Crystal	Symmetry	System	Theory	Remark	Result
MnCaSiO4	Pnma	random alloy	r²SCAN+U	-	mean abs. μ_spin in Mn spheres 4.26 μ_B
Si0.4286N0.5714 glass	-	C interstitial defect, avg. over sites	HSE06	this method missed its lab check in oxides; a learned potential made the glass; only 3 of 6 sites gave a value	ε_vert(+1→+2) − E_VBM -0.15 eV; vertical charge transition level below the CBM, charge +1 to +2 4.51 eV; ε_vert(0→-1) − E_VBM 3.94 eV; vertical charge transition level below the CBM, charge 0 to -1 0.26 eV; ε_vert(-1→0) − E_VBM 1.40 eV; vertical charge transition level below the CBM, charge -1 to 0 2.78 eV
Bi3SmS6	P21/m	-	HSE06	4f levels left out	calculated electronic band gap E_g with SOC included 1.29 eV; calculated lowest direct bandgap including spin-orbit interaction 1.47 eV
WCrLa3O6S3	P63/m	-	r²SCAN+SOC	-	Cr orbital moment for magnetization along the c axis -0.014 μ_B; Cr orbital magnetic moment (spin quantization axis along a) -0.013 μ_B
Se60Sb21Te19 glass	-	-	r²SCAN	-	ε(0) 19.659
Ti4MnIn3	P4/mmm	-	r²SCAN+SOC	-	anisotropy constant K 0.0091 MJ/m³; E_MAE 0.0027 meV per magnetic atom
PtSrBaSi	R3m	-	r²SCAN+rVV10	-	electric field gradient V_zz at Pt 29.7 ×10²¹ V/m²; Pt-site field-gradient asymmetry parameter 0.00; electric field gradient V_zz at Si 0.48 ×10²¹ V/m²
Bi3InTe6	R3m	holes	HSE06+SOC	-	maximum power factor per unit relaxation time (PF/τ) at room temperature 3.6 ×10¹⁰ W/(m K² s)
Ga2MnNb3C2	P3m1	-	r²SCAN+SOC	-	anisotropy constant K 0.41 MJ/m³; E_MAE 0.28 meV per magnetic atom; magnetic anisotropy field H_K 3.2 T; magnetic hardness parameter 2.25; upper limit of the energy product 20 kJ/m³
AlTi3C2 MAX phase	-	-	r²SCANh	-	enthalpy of formation -0.91 eV per atom
Mn5WV4	P4/mmm	-	r²SCAN+SOC	-	W orbital moment for magnetization along the c axis 0.007 μ_B; orbital moment μ_L of W with magnetisation parallel to [110] 0.016 μ_B
PuBr2Cl3	Cm	-	r²SCAN+rVV10	-	effective mass of electrons 29.00 m0
K2NaNiF6	I4/mmm	-	r²SCAN+U	-	unsigned quadrupole coupling constant (QCC) of Na 1.85 MHz; Na NQR frequency ν_NQR (highest line) 0.923 MHz; electric field gradient V_zz at Ni -14.7 ×10²¹ V/m²; unsigned quadrupole coupling constant (QCC) of Ni 57.7 MHz; Ni NQR frequency ν_NQR (highest line) 28.8 MHz
Sr3FeN3	Cmcm	-	r²SCAN+SOC	-	anisotropy constant K 0.20 MJ/m³; E_MAE 0.16 meV per magnetic atom
InP(100) [F-43m]/InAs(100) [F-43m] stack, lattice match 4	-	-	r²SCAN+rVV10	-	ideal work of separation 1.96 J/m²; interface dipole barrier 0.14 eV
PrPt2	Fd-3m	holes	HSE06	-	900 K Seebeck coefficient when doped to 1e+18 carriers per cubic centimeter 24 uV/K; 900 K Seebeck coefficient when doped to 1e+19 carriers per cubic centimeter 24 uV/K; 900 K Seebeck coefficient when doped to 1e+20 carriers per cubic centimeter 24 uV/K; 900 K Seebeck coefficient when doped to 1e+21 carriers per cubic centimeter 29 uV/K
BaPdAu2	R-3m	197Au Mössbauer spectrum	r²SCAN	-	Mössbauer quadrupole splitting of gold 3.37 mm/s; electric field gradient V_zz at Au 31.8 ×10²¹ V/m²; Au-site field-gradient asymmetry parameter 0.00
WMnZn2N4	I-42m	-	r²SCAN+SOC	-	Mn orbital moment for magnetization along the c axis 0.002 μ_B; orbital moment μ_L of Mn with magnetisation parallel to [110] 0.000 μ_B
NbCu3Se3S	R3m	-	r²SCAN	-	polaron effective mass m_p* (holes) 0.84 m0
NbLi3O4	P2/c	antisite Nb on the Li sublattice, 2e position (0, 0.09, 0.25), grown under conditions most conducive to this defect	r²SCAN with HSE06 band edges	further charges may be stable	formation energy in the -2 charge state with the Fermi level at the valence band maximum 11.49 eV
SnMnLi2Cl6	R3	-	r²SCAN+SOC	-	manganese orbital moment m_orb for the [0.01 1 −0.01] spin direction 0.005 μ_B; manganese orbital moment m_orb for the [1 0.42 −0.89] spin direction 0.005 μ_B
MnCd2MgTe4	Pmm2	-	r²SCAN+SOC	-	μ_orb of Mn (spins ∥ b) 0.025 μ_B; Mn orbital moment for magnetization along the c axis 0.025 μ_B
AuCa6Sr2	Fm-3m	-	r²SCAN	-	electric field gradient V_zz at Ca -2.31 ×10²¹ V/m²; unsigned quadrupole coupling constant (QCC) of Ca 2.28 MHz; Ca NQR frequency ν_NQR (highest line) 0.489 MHz
ZnSr5Ba2	Pbam	-	r²SCAN	-	electric field gradient V_zz at Ba -3.44 ×10²¹ V/m²; Ba-site field-gradient asymmetry parameter 0.35; unsigned quadrupole coupling constant (QCC) of Ba 19.6 MHz; Ba NQR frequency ν_NQR (highest line) 10.0 MHz; electric field gradient V_zz at Zn 1.33 ×10²¹ V/m²; Zn-site field-gradient asymmetry parameter 0.63
AuNiY2	P21/m	-	r²SCAN	-	unsigned quadrupole coupling constant (QCC) of Au 263 MHz; Au NQR frequency ν_NQR (highest line) 140 MHz
AuPtSb	C2/m	197Au Mössbauer resonance	r²SCAN	-	Mössbauer quadrupole splitting of gold -1.61 mm/s; electric field gradient V_zz at Au -15.0 ×10²¹ V/m²; Au-site field-gradient asymmetry parameter 0.26
Ga3CuP2Se2	P-4m2	-	GW (G₀W₀@r²SCAN)	-	calculated electronic band gap 1.62 eV
interface between a-Ti0.9Sc0.1O1.95 and GaAs	-	-	r²SCAN	a learned potential made the glass; this method failed its lab check	volumetric mass density of the gate dielectric 3.324 g/cm^3; ε_inf (insulator) 4.482
AuRhFe2	I4/mmm	-	r²SCAN+SOC	-	anisotropy constant K 1.38 MJ/m³; E_MAE 0.24 meV per magnetic atom; magnetic anisotropy field H_K 2.3 T; magnetic hardness parameter 0.88; upper limit of the energy product 440 kJ/m³
AuLiF4	C2/c	-	r²SCAN	-	electric field gradient V_zz at Li 0.041 ×10²¹ V/m²; electric field gradient V_zz at Au -22.3 ×10²¹ V/m²; Au-site field-gradient asymmetry parameter 0.22
Al3Au2Mg2	C2/m	197Au Mössbauer resonance	r²SCAN	-	Mössbauer quadrupole splitting of gold -1.14 mm/s; electric field gradient V_zz at Au -10.7 ×10²¹ V/m²; Au-site field-gradient asymmetry parameter 0.17
Ho3Ga5O12	Ia-3d	at 300 K	r²SCAN	-	Γ_4ph as a percentage of Γ_total for heat-carrying phonons 3; percentage contribution of tunneling to thermal conductivity 13